Calculated properties

gas-phase dissociative ionization e⁻ + AlH(OtBu) → AlH⁺ + OtBu + 2 e⁻
functional: PBE0-D3(BJ)//ωB97X-D3(BJ)
remark: not checked against measurements
0 K thermochemical threshold energy: 11.61 eV

Cl abstraction from CuCl* by Al(CH$_3$CH(CH$_2$)CH$_3$)3* to produce Cu* and Al(CH$_3$CH(CH$_2$)CH$_3$)3Cl* on the Al-terminated θ-CuAl$_2$(001) slab
functional: optB88-vdW//rev-vdW-DF2
remark: the same calculation in rev-vdW-DF2 missed its lab check; only an estimate, as no saddle converged; further bonds break past the saddle
activation barrier from reactants adsorbed at infinite separation: 1.00 eV